Simulation summary

At the r2SCAN level, an O atom (bonded to 2 In and 1 Ga; 3.24 Å from the defect) at an O vacancy (charge +2; the missing O was bonded to 1 In and 2 Ga; nearest metals Ga at 1.6 Å, Ga at 2.1 Å, In at 2.3 Å, In at 3.3 Å and Zn at 3.6 Å) in amorphous phase of InGaZnO$_{4}$ (270 K/ps quench) (remark: not checked against measurements; a learned potential made the glass; includes a lasting rearrangement of the glass; without the cell's charged background, about 0.2 eV higher per unit of positive charge; with the core hole its sign may differ) shows an O 1s BE shift (initial state only) vs. mean O BE of the defect-free film of 0.12 eV and an initial-state ΔBE(O 1s) vs. the same atom without the defect of 0.29 eV.

At the r2SCAN level, an O atom (neighbours Ga at 1.88 Å (which has 4 O), In at 2.10 Å (5 O), In at 2.11 Å (4 O); 2.62 Å from the defect) at an O vacancy (charge 0; the missing O was bonded to 4 In; nearest metals In at 1.7 Å, In at 1.9 Å, In at 2.4 Å, In at 2.7 Å and In at 3.5 Å) in amorphous InGaZnO_x (In/Ga/Zn molar ratio 4/1/1) (remark: not checked against measurements; a learned potential made the glass; with the core hole its sign may differ) shows an O 1s BE shift (initial state only) vs. mean O BE of the defect-free film of 0.61 eV and an initial-state ΔBE(O 1s) vs. the same atom without the defect of 0.65 eV.